Computed values

r²SCAN ΔSCF on r²SCAN+rVV10 geometries run on aminated m-HfO2(001) (3.8 μ-NH2 nm⁻², 3.8 μ-OH nm⁻²), surface Hf atom (bonded to 5 O and N, and to O of the adsorbate; 1.2 Å below the adsorbate-free surface's top heavy atom) beside intact adsorbed H2O, coverage 0.95 × 10¹⁴ cm⁻² (remark: its lab check passed, but had no case like this; the surface is metastable, as it has a lower form; at best metastable, as a reacted form is lower; less sure for a transition metal in a compound) finished: Hf 4f7/2 chemical shift referenced to the substrate's own Hf 4f7/2 line = -0.12 eV, initial-state Hf 4f7/2 chemical shift referenced to the substrate signal = -0.31 eV, relaxation contribution to the Hf 4f7/2 chemical shift with respect to the substrate peak = 0.19 eV